Computed values

* SiGeC4N8 (P-43m): DFT (PBE) (remark: doubtful: the cell and its end members may not have kept one structure) excess enthalpy over a mechanical mixture of Pn-3m SiC₂N₄ and Pn-3m GeC₂N₄ -0.133 meV atom⁻¹